DFT results

compound	space group	case	theory	remark	result
gamma-indium monoselenide	R3m	interstitial Cu atom (Cu(i))	DD-RSH-CAM	a lower state may be missing; this method missed its lab check	highest stable charge 1 e; lowest stable charge 0.00 e
wurtzite aluminum nitride	P6_3mc	Sc substituting for Al (Sc(Al))	r2SCAN with HSE06 band edges	-	highest stable charge 1 e; lowest stable charge 0.00 e
ordered In0.125Al0.875N	Cm	Ge substituting for Al (Ge(Al)), chemically ordered alloy, 4b site, 4 N neighbors, mean bond length 1.89 Å	r2SCAN with HSE06 band edges	a further charge may be stable; this method missed its lab check	highest stable charge 1 e; lowest stable charge 0.00 e
zinc-blende aluminum arsenide	-	Mg substituting for Al (Mg(Al))	hybrid DFT (HSE06)	a lower state may be missing; a further charge may be stable; not checked against measurements	highest stable charge 0.00 e; lowest stable charge -1 e
HfZrO4	Cmmm	Mg on Hf's site	r2SCAN with HSE06 band edges	a further charge may be stable	highest stable charge 0.00 e; lowest stable charge -2 e
alpha-gallium(III) oxide	-	interstitial K atom (K(i))	DD-RSH-CAM	a lower state may be missing; this method missed its lab check	highest stable charge 1 e; lowest stable charge 0.00 e
cubic aluminium phosphide	-	interstitial Fe atom (Fe(i))	hybrid DFT (HSE06)	a lower state may be missing; this method missed its lab check	highest stable charge 2 e; lowest stable charge 0.00 e
Zn2SnO4	P4122	B on Zn's site, on the 4a site with 6 O neighbours at a mean 2.13 Å	hybrid DFT (HSE06)	a further charge may be stable; this method missed its lab check	highest stable charge 1 e; lowest stable charge 0.00 e
cubic diamond (carbon)	-	interstitial Ar atom (Ar(i))	DD-RSH-CAM	the carriers may be the host's own; a lower state may be missing; this method missed its lab check	highest stable charge 2 e; lowest stable charge 0.00 e
sinoite (disilicon dinitride oxide)	-	Ce substituting for Si (Ce(Si))	DD-RSH-CAM	the carriers may be the host's own; a charge may not be stable; not checked against measurements	highest stable charge 4 e
ordered Mg0.125Zn0.875Se	F-43m	Ti substituting for Mg (Ti(Mg)), atomically ordered alloy	hybrid DFT (HSE06)	a further charge may be stable; this method missed its lab check	highest stable charge 2 e; lowest stable charge 0.00 e
zinc-blende ZnSe	-	Ga substituting for Zn (Ga(Zn))	DD-RSH-CAM	a lower state may be missing; a charge may not be stable; a further charge may be stable; this method missed its lab check	highest stable charge 1 e; lowest stable charge -1 e